DFT results

Calculations on the band of the O-H stretch of OH bonded to Ta (one mode per cell) at the reacting site after the step Ta-O-H* + HfCl4 → Ta-O-HfCl3* + HCl (earlier: TaCl5 binds at O-H and loses Cl as HCl, then H2O replaces the grafted group's Cl with OH, releasing HCl (four times)) on α-cristobalite SiO2(101) with 4.9 single silanols per nm² (1.6 nm² cell) with r2SCAN+rVV10 (remark: not checked against measurements; the product may have lower forms) yield an infrared intensity (per cell, field normal to the surface) of 29 km/mol.